- Pd$_4$Zn (space group I4/m), (121) face: PET-MAD, on a structure that it relaxed and DFT didn't oxygen adatom adsorption energy E$_{ad}$ predicted by an ML potential on its own relaxed structure 1.29 eV, adsorption energy E$_{ads}$ of OH (structure optimized and energy computed with a machine-learning interatomic potential) 0.29 eV, ΔE$_{ads}$(O) − ΔE$_{ads}$(OH) (MLIP energies, MLIP-relaxed geometry) 1.00 eV